First-principles data

hexagonal Ge<sub>3</sub>Nb<sub>5</sub>, neutral oxygen in an interstitial position (O<sub>i</sub>), 32-atom cell / AM05 / density of electronic states g(E) within roughly 0.4 eV on either side of the Fermi level: 0.626 states/eV per atom
CdHgS<sub>3</sub>Zn (space group Pmm2), gold replacing zinc (AuZn) (site 2 of 2), 1 in 4 / PET-OMat-S (machine-learned potential) / energy of substitution: 2.30 eV
ScCu4Al (space group F-43m), neutral Cu-on-Sc antisite, 24-atom cell, from the pure elements / DFT-LDA (remark: doubtful: it includes the strain energy of another functional's geometry) / energy of formation: 2.23 eV
C<sub>6</sub>Hf<sub>2</sub>Si<sub>3</sub>W (space group P3m1), boron replacing silicon (BSi) (site 2 of 3), 1 in 9 / r2SCAN meta-GGA / density of electronic states g(E) within roughly 0.4 eV on either side of the Fermi level: 0.199 states/eV per atom
B<sub>4</sub>HfNb<sub>2</sub>(0 1 0) (space group Immm), 8.3 Å film / r2SCAN meta-GGA / specific surface energy: 4.07 J m-2
Sr2Cu3Ga4Ge (space group P-4m2), Sn substituting for Ge, 1 in 4 / BEEF-vdW / density of electronic states g(E) within roughly 0.4 eV on either side of the Fermi level: 0.396 states/eV per atom
Al<sub>3</sub>AuSi<sub>2</sub>Y<sub>3</sub> (space group P31m), neutral native silicon interstitial (Si<sub>i</sub>), 27-atom cell / DFT (PBEsol) / density of electronic states g(E) within roughly 0.4 eV on either side of the Fermi level: 0.424 states/eV per atom
BiCuSe<sub>3</sub>Sr(0 1 0) (space group P2<sub>1</sub>/m), 8.2 Å film / DFT (PBEsol) / VBM depth below vacuum: 4.70 eV
SrCaScAgTe4 (space group P2/m) / GW (G0W0@r2SCAN) / calculated E<sub>g</sub>: 1.45 eV
Ca<sub>2</sub>Cd<sub>2</sub>P<sub>3</sub> (space group C2/m) / PET-OMAD-S (machine-learned potential) / compression modulus: 58 GPa
F<sub>3</sub>Na<sub>2</sub>O<sub>4</sub>SV (space group P-1), neutral missing oxygen atom (Va<sub>O</sub>) (site 1 of 4), 44-atom cell / HSE06 hybrid DFT / calculated E<sub>LUMO</sub> − E<sub>HOMO</sub>: 3.176 eV / total magnetic moment per cell: 8 μ_B / highest spin magnetic moment among all atomic sites: 1.639 μ_B
BaMgS<sub>2</sub>(0 1 0) (space group Pmmn), 12.5 Å film / HISS / calculated E<sub>g</sub>: 3.38 eV
AsHgSbSn<sub>3</sub>(0 1 0) (space group P2<sub>1</sub>/m), 8.2 Å film / HSE06 hybrid DFT / calculated E<sub>g</sub>: 0.00 eV
Ga3AlSeTe5 (space group Cm), (010) surface, 6.2 Å film / DFT-LDA / electron affinity χ: 4.12 eV
AlAs<sub>3</sub>In<sub>2</sub> (space group P2<sub>1</sub>) / DD-r2SCANH / calculated largest energy gap near the Fermi level: 1.265 eV / calculated E<sub>LUMO</sub> − E<sub>HOMO</sub>: 1.265 eV
Al<sub>4</sub>CoIr<sub>2</sub>La (space group R-3m) / DFT (PBEsol) / density of electronic states g(E) within roughly 0.4 eV on either side of the Fermi level: 0.434 states/eV per atom